DFT results

crystal  symmetry  system  functional  result
Mg2Cd2HgTe5  Cm  -2% biaxial strain in the (001) plane  DFT-LDA  m_h* (harmonic average over directions) 0.205 m₀
ordered LiAl₀.₅Ga₀.₅Se₂  I-4, #82  -  PET-OMAD-S (machine-learned potential)  V/N 22.9 Å³/atom
GeMoF₆  R-3, #148  -  DFT (PBEsol)  K_0 10 GPa
Sr2Cu2SiGe3  Amm2  -  PET-OMAD-S (machine-learned potential)  Hill shear modulus 40.33 GPa; Hill-averaged Young's modulus 100.6 GPa; Hill-averaged Poisson ratio 0.247; isotropic aggregate V_P 4.558 km/s; S-wave velocity of the polycrystalline material 2.642 km/s; Debye temperature from elastic wave velocities 323.2 K